- cubic K$_2$TeCl$_6$: r2SCAN+rVV10 modulus of rigidity (G) 9 GPa, Young's modulus (Y) 24 GPa
- Sc$_3$Fe (Cmcm, no. 63): r²SCAN ρ$_{calc}$ 3.81 g/cc, formation energy ΔE$_{cp}$ relative to the most competing phases 80 meV atom⁻¹, E$_{coh}$ per atom 4.17 eV atom⁻¹, D(E$_F$) 0.74 per eV per atom
- BaTaS$_3$ (P6$_3$/mmc, no. 194), start: PBEsol: G0W0@PBEsol G0W0 quasiparticle weight at the Fermi level (PBEsol starting point) 0.637, G0W0 band narrowing at the Fermi level (PBEsol starting point) -13 %, G0W0 occupied bandwidth (PBEsol starting point) 7.33 eV
- TiNi6Cu (P4/mmm): Meep, on r2SCAN wire-grid polarizer extinction ratio at 193 nm 11.7 dB, pass-axis transmittance of the wire grid at 193 nm 26 %
- Sr$_2$CdAs$_2$(010) (Cmc2$_1$, no. 36): r²SCAN specific surface energy 0.8 J/m²
- Cu$_2$InAlO$_4$ (P$\bar{3}$m1, no. 164): HSE formation energy from the elements -1.6 eV atom⁻¹
- AgCu$_2$AsS$_4$(120) (Pmn2$_1$, no. 31): r²SCAN specific surface energy 0.3 J/m²
- tetragonal Sr$_2$MgMoO$_6$: r2SCAN+U ρ$_{calc}$ 5.28 g/cc, formation energy ΔE$_{cp}$ relative to the most competing phases -35 meV atom⁻¹
- anhydrite III (CaSO$_4$) (P6$_2$22, no. 180): r²SCAN electronic part of the relative permittivity (ε$_{el}$) 2.34, minimum optical phonon frequency at q = 0 42 cm⁻¹, maximum phonon frequency ω$_{max}$ at Γ (with NAC) 1240 cm⁻¹, average frequency ω$_{avg}$ of the polar lattice vibrations 233 cm⁻¹ [observed: CaSO4 (anhydrite, Cmcm): electronic permittivity = 2.5 (polycrystal, optical frequencies)]
- NaIn2Ga (P4/mmm): r2SCAN+rVV10 total magnetic moment per atom 0.0 μ_B/atom
- Na$_2$HgS$_2$(100) (Pbca, no. 61): r2SCAN+rVV10 specific surface energy 0.3 J/m²
- Ga$_2$GeSe (I$\bar{4}$2d, no. 122): r2SCAN+rVV10 phonon thermal conductivity κ$_{ph}$ in the direction where it is highest, from the Boltzmann equation with r2SCAN at 300 K 10.75 W/(m·K)
- Pr$_3$O$_4$I (Cmcm, no. 63): HSE (remark: 4f levels left out) calculated bandgap 5.3 eV
- RuBe$_4$ (I4/m, no. 87): r²SCAN ρ$_{calc}$ 4.89 g/cc, formation energy ΔE$_{cp}$ relative to the most competing phases 131 meV atom⁻¹, E$_{coh}$ per atom 4.51 eV atom⁻¹, D(E$_F$) 0.20 per eV per atom
- pyrite-type ZnSe$_2$ (Pa$\bar{3}$, no. 205): G0W0@r2SCAN calculated smallest vertical QP gap minus fundamental QP gap (G₀W₀ without e–h interaction) 0.31 eV
- Ag$_2$HgGeTe$_4$(213) (I$\bar{4}$, no. 82): r2SCAN+rVV10 (remark: may be polar) specific surface energy 0.4 J/m²
- CaZrO3 (R3c): HSE calculated min. direct gap 6.18 eV
- ZnIn$_2$SnO$_6$ (R3, no. 146): r²SCAN phonon thermal conductivity κ$_{ph}$ in the direction where it is highest, from the Boltzmann equation with r2SCAN at 300 K 7.03 W/(m·K)
- Cu$_2$Mg(PO$_4$)$_2$ (P1, no. 1): r2SCAN+U largest atomic magnetic moment 0.76 μB, μ_0M_s 0.00 T, energy of the lowest non-ferromagnetic order relative to the ferromagnetic state -4 meV per magnetic atom
- sigma-Ta$_2$Al (P4$_2$/mnm, no. 136): Meep, on r2SCAN wire-grid polarizer extinction ratio at 365 nm 29.3 dB, pass-axis transmittance of the wire grid at 365 nm 66 %
- Sc2GaSi (P21/m): G0W0@r2SCAN τ$_e$ at 2 eV (G₀W₀) 4.5 fs, hot-electron inelastic mean free path at 2 eV calculated with G0W0 1.5 nm, hot-electron inelastic mean free path at 5 eV calculated with G0W0 0.4 nm, τ$_h$ at 2 eV (G₀W₀) 4.5 fs, G0W0 hole inelastic mean free path at 2 eV 1.5 nm
- HgCdTeSe (R3m, no. 160): r2SCAN+rVV10 κ-weighted median phonon MFP (r2SCAN, BTE, 300 K) 13.6 nm, fractional four-phonon contribution to the inverse lifetime of heat-carrying phonons at 300 K from Boltzmann transport theory at the r2SCAN level 50.2 %
- chalcopyrite BeSnAs$_2$, gap: own, wavelength: 2000, thickness: 500: r²SCAN calculated absorption onset relative to the band gap 0.46 eV, calculated Kane energy at the minimum direct band gap 0.00 eV, refractive index at 2000 nm 3.29, refractive-index anisotropy at 2000 nm 0.145
- In2AlN3 (Cmc21): r2SCAN+rVV10 κ$_{lat}$ along the a axis at 300 K from the phonon Boltzmann equation in r2SCAN 45.12 W/(m·K), r2SCAN lattice thermal conductivity κ$_L$ in the b direction at 300 K from the phonon Boltzmann equation 51.25 W/(m·K), c-axis phonon thermal conductivity κ$_{ph}$ at T = 300 K (Boltzmann transport equation, r²SCAN meta-GGA) 53.54 W/(m·K), κ-weighted median phonon MFP (r2SCAN, BTE, 300 K) 397.2 nm, isotopically pure average lattice thermal conductivity at 300 K (r2SCAN, BTE) 50.26 W/(m·K), fractional four-phonon contribution to the inverse lifetime of heat-carrying phonons at 300 K from Boltzmann transport theory at the r2SCAN level 4.3 %